Calculated properties

Crystal & Space group & Case & Theory & Remark & Result \\
\hline
gaseous ReOF2⁺ & - & triplet, cation of: difluorooxorhenium & PBE0-D3(BJ)//ωB97X-D3(BJ) & the singlet is spin-contaminated, so the true gap may differ much; a ground state's spin is unsure & E(singlet) − E(triplet) 0.17 eV \\
polar orthorhombic (Pca21) Hf0.5Zr0.5O2 with Ce on 6.25% of the cation sites & - & (111) film at +1% biaxial strain, one quasi-random Hf15Zr15Ce2O64 cell & HSE06 on r²SCAN+rVV10 geometries & not checked against measurements & theoretical E_gap (counting any defect levels) 3.9 eV \\
added Ru atom in a-SiN:H (H content 20 at.%) & - & mean over cells' lowest sites & HSE06 on r²SCAN geometries & not checked against measurements; the glass is a bond-switching model; charge or spin leaves the guest in some cells; an electronic state is unsure; the guest binds to a flaw of the glass in some cells; this method may prefer other sites; inside a band & trap level E_t − E_v (+4/+3) -0.28 eV \\
bare CoSi2(111), ending in a Si-Co-Si trilayer & - & C atom (in C4H12NSi; bonded to 3 H and C; one of 2 alike) of reacted SiH3(NEt2) (split into C4H12NSi (on Co and Si) and H (on Co and Si)), coverage 0.91 per nm² & PBEsol ΔSCF on r²SCAN+rVV10 geometries & its lab check passed, but had no case like this; other products may be lower & Fermi-referenced C 1s XPS binding energy calibrated to a single measured peak 284.72 eV \\
wurtzite-structure (B4) CoO(0001) with 5.7 bridging OH per nm², standing in for the native oxide of cobalt & - & inhibitor layer of acetic acid (bound by AcOH + OH* → C2H3O2* + H2O), 1.40 nm² cell & r²SCAN+rVV10 & this method missed its lab check on layers' densities and losses & θ_sat, until sites run out or further molecules gain over 1.0 eV less than the first 5.7 molecules per nm² \\
bare cobalt(0001) & - & reaction MoO2Cl2 → MoO2Cl* + Cl* at a full inhibitor layer of aniline (bound by aniline → C6H6N* + ½ H2; 2.0 per nm²), 1.47 nm² cell & optB88-vdW//r²SCAN+rVV10 & not checked against measurements; the inhibitors move aside, over an unknown barrier & final-state energy with products adsorbed, relative to reactants at infinite separation -2.82 eV \\
Au1 Pb1 Y1 & F-43m, no. 216 & r2SCAN structure & r²SCAN + SOC & its Fermi surface is small, so slight doping could change this greatly; it has a gap, or nearly one, in some functional, so may be no metal & Fermi velocity averaged over the Fermi surface 2.82 ×10⁵ m/s \\
rutile TiO2/ZrO2 (100) superlattice & - & 3 and 3 cation planes in turn, stress-free, space group P2, the ideal rutile cell's axes & DFT-PBEsol & the same calculation in PBEsol on the r2SCAN+rVV10 structure missed its lab check & clamped-ion permittivity ε_∞,a 5.79; optical dielectric constant along the b axis 5.89; ε^∞_cc 6.17 \\